Q: What does HSE06 on r²SCAN geometries give for a Zn atom (neighbours O at 1.98, 2.00, 2.02 and 2.02 Å; nearest metal Zn at 2.78 Å; 5.06 Å from the defect) at an O vacancy (charge +1; the missing O was bonded to 1 In, 1 Ga and 1 Zn; nearest metals In at 1.8 Å, Zn at 2.0 Å, Ga at 2.8 Å, In at 3.6 Å and Zn at 4.0 Å) in low-density non-crystalline InGaZnO₄ (mass density 4.75 g/cm³) (remark: not checked against measurements; a learned potential made the glass; the isotropic part lacks core polarization; this form is never the stable one in HSE06)?
A: The isotropic part of the ⁶⁷Zn hyperfine interaction is 3.6 MHz, the smallest-magnitude principal value of the ⁶⁷Zn hyperfine tensor is 2.8 MHz, the principal value of A(⁶⁷Zn) with the second-largest magnitude is 3.0 MHz and the ⁶⁷Zn hyperfine coupling Azz (largest-magnitude principal value) is 5.0 MHz.